crystal	symmetry	case	method	remark	result
a regular Si-O bond near the interface of HfO2/SiO2 on Si0.75Ge0.25(001) strained to Si	-	1.7 Å into the amorphous SiO2 from interface 1, the upper (001) face of Si0.75Ge0.25 against SiO2, total charge 0, reaction: among the atoms of Si-O + H2O, a step that breaks Hf-O and O-H and forms O-H and Si-O	RPBE	one path at one site in one model; an end point may not be fully relaxed; not checked against measurements	reaction energy ΔEr (EFS − EIS) 2.33 eV
a-Ga-Zn-O (cation ratio Ga:Zn = 1:1)	-	Zn atom (bonded to 4 O; 2.88 Å from the defect) at an O vacancy holding one H (charge +1; as H on metal; the missing O was bonded to 1 Ga and 2 Zn; nearest metals Ga at 1.7 Å, Zn at 2.0 Å, Zn at 2.2 Å, Zn at 2.9 Å and Zn at 3.8 Å)	LAK on r2SCAN geometries	such values missed their lab check; a learned potential made the glass	⁶⁷Zn C_Q 28.6 MHz
amorphous SiO2 with a surface OH density of 4.1 nm⁻²	-	surface O atom (bonded to Si, and to Mo of the adsorbate; 0.4 Å below the adsorbate-free surface's top heavy atom) beside the adsorbed product of the step O-H* + O-MoCl4* → (O)2MoCl3* + HCl (earlier: MoCl5 binds at O-H and loses Cl as HCl), adsorption density 0.69 nm⁻²	r2SCAN+rVV10	one small patch, and a learned potential made the glass; the surface is metastable, as it has a lower form; the product may have lower forms	oxygen–silicon bond length 1.63 Å; d(O–Mo_ads) 1.85 Å
α-Al2O3	R-3c	Ga on Al's site next to a vacancy of Al, charge 0, spin 3/2, about C1 symmetry, nucleus: Al with 6 O at 1.82 to 1.98 Å, 4.69 Å from the atom with the most spin, mean of 2 alike	PBEsol on HSE06 geometries	a state with opposed spins is lower; the ground state is unsure	aluminum-27 nuclear quadrupole coupling eQV_zz/h 3.30 MHz; spin-up minus spin-down electron count in the atom's Voronoi cell -0.003 electrons
bare MgO(100)	-	surface Mg atom (bonded to 5 O, and to Al of the adsorbate; 0.1 Å below the adsorbate-free surface's top heavy atom; one of 2 alike) beside the adsorbed product of the step AlMe3 → AlMe2* + Me*, coverage 0.71 per nm²	r2SCAN on r2SCAN+rVV10 geometries	the product may have lower forms	Bader atomic charge q(Mg) in the electronic ground state 1.65 e; Bader charge on Mg in the core-hole state, including the charge of the hole 2.24 e; max–min spread in initial-state Mg 2p3/2 chemical shifts among like atoms 0.07 eV
RuAl	#221	I at a vacancy trap on the Ru sublattice, 7 Ru and 7 Al around I, with one Al hop giving V_Al + Al_Ru	RPBE on rescaled r2SCAN geometries	not checked against measurements; the lowest interstitial has a host atom off its site, which may take a high barrier to reach; the small cell strains the interstitial, raising its energy	vacancy trapping energy of interstitial iodine neglecting zero-point energy (positive when trapping is favorable) 5.74 eV; Eb(I–vacancy) for interstitial I (positive = bound, incl. r²SCAN ZPE) 5.74 eV
Si3N4 (amorphous, surface NH2: 4.3 nm⁻², surface NH: 4.3 nm⁻²)	-	band of the twist of NH2 bonded to Hf and Si (one mode per cell) at the reacting site after the step N-H* + HfCl4 → N-HfCl3* + HCl, 1.2 nm² per periodic cell	r2SCAN+rVV10	one small patch, and a learned potential made the glass; the product may have lower forms	proportion of the band due to the named motion 67 %
clean m-HfO2(001)	-	B atom (in BH2; bonded to 2 H, and to O of the surface) of reacted B2H6 (split into BH2 (on Hf and O) and BH4 (on Hf)), adsorption density 0.95 nm⁻²	HSE06 ΔSCF on r2SCAN+rVV10 geometries	not checked against measurements; the surface is metastable, as it has a lower form; other products may be lower	B 1s core-level shift with respect to B bound to 4 H and another B in gaseous B2H6 0.09 eV
gaseous SiMe3(SH)	-	name: trimethyl(sulfanyl)silane	binary-encounter-Bethe (BEB) theory on Hartree-Fock orbitals with an ωB97M-V threshold	this method missed its lab check	σ_max (total electron-impact ionization) 15.8 Å²
wurtzite ZnO	P63mc	Cu on Zn's site next to Si on Zn's site, charge +2, spin 1/2, about C1 symmetry, nucleus: Cu with 3 O at 1.88 to 1.89 Å, part of the defect and with the most spin	PBEsol on HSE06 geometries	not checked against measurements	e²Qq/h for ⁶³Cu 40.8 MHz
w-AlN	-	defect pair of a Ti-on-Al substitution and a Ca-on-Al substitution, charge +1, spin 1/2, about C1 symmetry, nucleus: N with 3 Al at 1.90 to 1.94 Å and 1 Ca at 2.21 Å, with the most spin	r2SCAN on HSE06 geometries	in a test radical the isotropic part was over 25% off the all-electron value	¹⁴N isotropic hyperfine coupling constant 42.3 MHz; ¹⁴N anisotropic hyperfine constant b (A∥ = a + 2b) 33.4 MHz
GeSe2 (amorphous)	-	one H2 molecule	rev-vdW-DF2 on r2SCAN+rVV10 geometries	not checked against measurements; a learned potential made the glass	gas permeation barrier, taken as the maximum insertion energy along the easiest path through the glass with respect to the free gas (median of 5 supercells) 0.32 eV; median diffusion barrier over 5 cells (highest point on the lowest-barrier path through the glass, relative to the lowest-energy site) 0.47 eV